First-principles data

HfVO4 in P-4m2 / DFT-PBEsol (remark: without LO-TO splitting) / highest optical phonon frequency at Γ 700 cm-1
CoSnSb2 in R3m / DFT-PBEsol (remark: without LO-TO splitting) / highest optical phonon frequency at Γ 258 cm-1
beta′-CuZn / PET-OMat-S (machine-learned potential) (remark: without LO-TO splitting) / highest optical phonon frequency at Γ 195 cm-1
Ti2V2GeSi in P4mm / PET-OMat-S (machine-learned potential) (remark: without LO-TO splitting) / highest optical phonon frequency at Γ 379 cm-1